Simulation summary

Task: estimate the r2SCAN-D4/SMD//B3LYP-D4 with no outer waters result for the reaction [TiO(C₂O₄)(OH)₂]²⁻ + C₂H₂O₄ ⇌ [Ti(C₂O₄)₂(OH)₂]²⁻ + H₂O in aqueous solution (ligand, in any protonation state: oxalate) (remark: not checked against measurements, and ωB97M-V/SMD's mean absolute error on binding constants is 8.1 log units).
Answer: logarithmic equilibrium constant log K at 25 °C 18.8

Q: What does B2GP-PLYP-D3(BJ)//ωB97X-D3(BJ) give for the gas-phase DEA channel FeI(CO)₃ + e⁻ → FeI(CO)₂⁻ + CO (remark: not checked against measurements; the double hybrid and the other functionals disagree; a ground state's spin is unsure)?
A: The thermochemical reaction threshold ΔE(0 K) is -0.47 eV.

Task: estimate the optB88-vdW//r2SCAN+rVV10 result for Mo(CO)6 adsorbed on a full inhibitor layer of 3-hexyne (bound by hexyne → C6H9* + ½ H2; 3.4 per nm²), less one molecule per cell, on bare W(110) (1.48 nm² cell) (remark: not checked against measurements; the adsorbed molecule has taken so much charge that it has all but reacted).
Answer: molecular E_ads, negative for exothermic adsorption -3.16 eV

Q: What does r2SCAN+rVV10 give for wurtzite AlN containing 8.33 at.% indium relative to total cations ((0001) film, +1% epitaxial strain, one Al₄₄In₄N₄₈ SQS supercell)?
A: The mean net Bader charge of Al is 2.50 e, the mean net Bader charge of In is 1.56 e and the mean net Bader charge of N is -2.42 e.

Task: estimate the r2SCAN ΔSCF result for an O atom (neighbours Zn at 1.91 Å (which has 4 O), In at 2.14 Å (6 O), In at 2.18 Å (5 O), In at 2.25 Å (6 O)) in amorphous In-Ga-Zn-O (In:Ga:Zn = 2:2:1) (non-defective cell, melt-quench realization 1) (remark: not checked against measurements; a learned potential made the glass).
Answer: O 1s XPS binding energy shift vs. the mean over O atoms in the defect-free film -0.49 eV

Task: estimate the DFT-r2SCAN result for substitutional N on the O site adjacent to substitutional C on the O site in monoclinic gallium oxide (charge +3, on the O site with 3 Ga at 1.84 to 1.94 Å, atom: C with 1 N at 1.29 Å, 1 O at 1.38 Å and 1 Ga at 2.05 Å, part of the defect).
Answer: ground-state partial charge on carbon from Bader analysis 1.01 e

Task: estimate the HSE06 on r2SCAN+rVV10 geometries result for sphalerite-structure AlN:(Mg,Si) with 4.17 at.% Mg and 4.17 at.% Si relative to all cations (σ = 0, single SQS configuration, Al₄₄Mg₂Si₂N₄₈) (remark: not checked against measurements).
Answer: energy above the wurtzite phase 60.3 meV per formula unit

Q: What does ωB97M-V/SMD//B3LYP-D4 give for the oxidation of the Si–Si bond in the silicon cluster model Si(SiH₃)(OH)F-SiH₃ by HO₂⁻ in aqueous solution (stepwise oxidative pathway, 1 M etchant, 3 added explicit waters) (remark: this method missed its lab check)?
A: The activation free energy at 25 °C (largest rise from the reactants or any earlier minimum) is 41.3 kJ mol⁻¹, the log₁₀(k_TST/s⁻¹) per bond (25 °C, [etchant] = 1 M) is 5.6 and the dilute-limit log k at 25 °C (k = second-order Eyring rate constant per bond in M⁻¹ s⁻¹) is 9.8.

Task: estimate the r2SCAN-D4//ωB97X-D3(BJ) result for the Fe(C₂H₄)(CO)₃⁻ + CO⁺ ion-pair channel of gas-phase Fe(C₂H₄)(CO)₄ under electron impact (remark: not checked against measurements; the double hybrid and the other functionals disagree).
Answer: thermochemical reaction threshold ΔE(0 K) 13.25 eV

Q: What does DFT-PBEsol give for Al₀.₆₇Sc₀.₃₃N constrained to the flat-layered hexagonal structure and containing 18.8% Zn on a cation basis plus compensating V_N on 6.25% of the N sublattice (σ = 0, single SQS configuration, Al₂₃Sc₁₆Zn₉N₄₅) (remark: not checked against measurements)?
A: The energy above the wurtzite phase is 2.6 meV per formula unit.

Task: estimate the DFT-HSE06 result for orthorhombic Ca₂Ge₃Li in Pnnm, No. 58 (r2SCAN-optimized geometry with lattice parameters c < a < b).
Answer: ⟨v_F⟩ 7.03 ×10⁵ m/s

Q: What does rev-vdW-DF2 give for silicon adatom on free-standing monolayer hexagonal BN (remark: the conduction band edge is a weakly bound state; such values missed their lab check)?
A: The transition level ε(+2/+1) measured down from the CBM is 6.05 eV, the transition level ε(+1/0) measured down from the CBM is 3.73 eV and the transition level ε(0/-1) measured down from the CBM is 0.52 eV.

Task: estimate the r2SCAN+rVV10 result for the coincidence interface of Al3Sc(111) with Ti-terminated TiN(111) (surface cell ratio 1:4, misorientation 0°, ε1 = -3.4% and ε2 = -3.4% in TiN) (remark: not checked against measurements; an idealized interface; the partner is strained, as a thick film wouldn't be).
Answer: work of cleavage in Al₃Sc, interfacial layer retained at the interface 3.06 J/m^2

Task: estimate the harmonic transition-state theory on r2SCAN+rVV10//rev-vdW-DF2 result for the H₂* + O* -> OH* + H* step on the Ru(101̄1) slab (remark: the same calculation in rev-vdW-DF2 missed its lab check on barriers).
Answer: log10(k_f/s⁻¹) at 200 °C, per site at unit coverages 1.7, log10(k_f/s⁻¹) at 300 °C, per site at unit coverages 3.6, log10(k_f/s⁻¹) at 400 °C, per site at unit coverages 4.9 and log10 of the site-normalized backward rate constant in s⁻¹ at unit coverages, 300 °C 2.1

Task: estimate the PBE0-D3(BJ)//ωB97X-D3(BJ) result for the vapor-phase oxidative addition (OA) step PtCl₂(CO)₂ + H₂O → PtH(OH)Cl₂(CO)₂ (remark: the same calculation in ωB97M-V missed its lab check on activation energies).
Answer: enthalpy of the singlet transition state relative to the separated reactants at 298 K 263.2 kJ mol⁻¹

Q: What does DFT-r2SCAN give for a Ga atom (bonded to 4 O; 3.09 Å from the defect) at interstitial H (charge -1; as H on metal; nearest metals In at 1.9 Å, In at 2.1 Å, Ga at 3.1 Å, Ga at 3.1 Å and Zn at 3.4 Å) in amorphous InGaZnO4 of low density (5.24 g/cm³) (remark: not checked against measurements; a learned potential made the glass; usually not the lowest form at this charge; without the cell's charged background, about 0.2 eV higher per unit of positive charge; with the core hole its sign may differ)?
A: The initial-state Ga 1s binding energy relative to the average for gallium in the defect-free film is -0.06 eV and the change in the atom's initial-state Ga 1s binding energy on introducing the defect is 0.03 eV.

Task: estimate the r2SCAN+rVV10 result for wurtzite GaN with Y on 33.3% of the cation sites ((0001) film at +1% biaxial strain, one quasi-random Ga32Y16N48 cell) (remark: the same calculation in HSE06 missed its lab check).
Answer: computed E_gap (counting any defect levels) 2.17 eV

Q: What does r2SCAN+rVV10 on rescaled rev-vdW-DF2 geometries give for Al in place of one Si atom 4.4 Å below the Si-terminated C54-TiSi2(111) surface (axes a < b < c) (remark: the same calculation in rev-vdW-DF2 missed its lab check on pure metals; the clean surface is partly reconstructed)?
A: The E_sub (Al replacing Si, solid Al and Si as references) is 0.27 eV.

Q: What does transition-state theory on HSE06-D3(BJ)//r2SCAN+rVV10 give for the reaction [C2H3O2]* + HfCp2Me2 → Me* + [C2H3O2]Hf(C5H5)2Me* (HfCp2Me2 = bis(cyclopentadienyl)dimethylhafnium) at a full inhibitor layer of acetic acid (bound by AcOH + OH* → C2H3O2* + H2O; 6.7 per nm²), less one molecule per cell, on a-HfO₂ with a surface OH coverage of 6.7 per nm² (surface cell area 1.19 nm², p = 10 Pa) (remark: not checked against measurements; an unconfirmed saddle; one patch of a glass that a learned potential made; with estimated vibrations)?
A: The log10 of the forward rate constant from the adsorbed state (s⁻¹) at 250 °C is -4.0.

Q: What does r2SCAN+rVV10 give for Hf(NEt2)4 adsorbed on amorphous SiO2 with 4.1 F per nm² (associative (non-dissociative) adsorption at 0.69 nm⁻²) (remark: one small patch, and a learned potential made the glass; the surface is metastable, as it has a lower form)?
A: The shortest interfacial Hf-O bond, adsorbate Hf to substrate O is 2.31 Å, the shortest interfacial N-Si bond, adsorbate N to substrate Si is 1.90 Å, the largest-magnitude change in Hf-N bond length on adsorption (signed) is 0.273 Å, the largest-magnitude change in C-N bond length on adsorption (signed) is 0.060 Å and the largest-magnitude change in C-H bond length on adsorption (signed) is -0.015 Å.

Q: What does DFT (LDA) give for the polar Pca2₁ phase of ZrO₂ with 3.12 cat.% Ca and 6.25 cat.% Nb (fully relaxed, one Zr₂₉Nb₂CaO₆₄ special quasirandom structure (SQS), single-domain, x_1 along the long axis and x_3 along P, with P referenced to fluorite) (remark: not checked against measurements)?
A: The elastic tensor component C44 is 84 GPa, the elastic tensor component C55 is 91 GPa and the elastic tensor component C66 is 128 GPa.

Task: estimate the PBE0-D3(BJ)/SMD//B3LYP-D4 result for Si nitride Si-N scission by H₃PO₄ (Si(OH)₂F-NHSiH₃ cluster, aqueous phase) (plus 3 explicit H2O, etchant conc. 1 M, proceeding associatively) (remark: this method missed its lab check; the change with temperature is unreliable; ωB97M-V's Si-N barriers are far below those from measured etch rates).
Answer: log₁₀(k_TST/s⁻¹) per bond (80 °C, [etchant] = 1 M) 6.7 and log₁₀(k_TST/s⁻¹) per bond (160 °C, [etchant] = 1 M) 5.8

Q: What does DFT-PBEsol give for In at the Σ17(410)[001] STGB in fcc Cu (one segregated atom for every 0.79 nm² of boundary) (remark: the same calculation in r2SCAN missed its lab check)?
A: The segregation energy at the most stable site, relative to a substitutional site in bulk Cu (negative = favorable segregation) is -1.16 eV.

Task: estimate the r2SCAN+rVV10 result for an isolated slab with 5 metal-atom layers built from bulk ferroelectric Pca21 ZrO₂ in the (111) orientation (biaxially strained by +1.5%, positive and negative faces capped with OH⁻ and H⁺ respectively, 1 of each per 47 Å² cell, polar axis [001]) (remark: not checked against measurements).
Answer: polar displacement in the middle of the film as a fraction of the bulk value, along the bulk displacement direction 106 %, size of the in-plane polar shift between the cation and anion sublattices in the middle of the film 0.231 Å and relative cation–anion displacement at the centre of the film (positive for cations shifted towards the positive surface) 0.172 Å